First-principles data

compound & case & theory & remark & ¹⁷O isotropic hfcc [MHz] & principal ¹⁷O HFCC (smallest in magnitude) [MHz] & oxygen-17 principal hyperfine parameter A of intermediate magnitude [MHz] & principal value of A(¹⁷O) with the largest magnitude [MHz] \\
\hline
InGaZnO₄ (amorphous, quench rate = 3 K/ps) & O atom (neighbours Ga at 1.87 Å (which has 4 O), Zn at 1.93 Å (4 O), Zn at 2.06 Å (4 O), Zn at 2.20 Å (4 O); 2.64 Å from the defect) at an O vacancy (charge +1; the missing O was bonded to 1 In, 1 Ga and 2 Zn; nearest metals Zn at 1.9 Å, Ga at 2.0 Å, In at 2.5 Å, Zn at 2.9 Å and Ga at 3.7 Å) & DFT-r2SCAN & not checked against measurements; a learned potential made the glass; this form is never the stable one in HSE06 & -59.4 & -48.6 & -48.7 & -81.0 \\
amorphous phase of In-Ga-Zn-O with 1:3:2 cation stoichiometry & O atom (neighbours Ga at 1.83 Å (which has 4 O), Ga at 1.86 Å (3 O), Zn at 1.99 Å (4 O); 3.2 Å from the defect) at an O vacancy holding one H (charge 0; as H on metal; the missing O was bonded to 3 Ga; nearest metals Ga at 1.8 Å, Ga at 1.8 Å, Ga at 2.0 Å, Ga at 3.5 Å and Zn at 3.5 Å) & HSE06 on r²SCAN geometries & not checked against measurements; a learned potential made the glass; it may ionize in a larger cell; this form is never the stable one in HSE06 & -68.6 & -60.4 & -60.8 & -84.7 \\
amorphous phase of In-Ga-Zn-O with 1:1:2 cation stoichiometry & O atom (neighbours Zn at 1.87 Å (which has 3 O), Zn at 1.97 Å (4 O), In at 2.05 Å (6 O); 4.19 Å from the defect) at an O vacancy holding one H (charge 0; as H on metal; the missing O was bonded to 1 Ga and 2 Zn; nearest metals Ga at 1.8 Å, Zn at 2.1 Å, Zn at 2.7 Å, Zn at 2.8 Å and Zn at 3.7 Å) & HSE06 on r²SCAN geometries & not checked against measurements; a learned potential made the glass; it may ionize in a larger cell; this form is never the stable one in HSE06 & -62.1 & -50.7 & -51.4 & -84.2 \\